We ran HSE06 on r2SCAN geometries on an O atom (bonded to 1 In and 2 Ga at 1.89 to 2.08 Å) in amorphous InGaZnO4 (defect-free, quenched sample 2) (remark: such values missed their lab check; a learned potential made the glass) and found that its C_Q (e²qQ/h) of ¹⁷O is 5.39 MHz.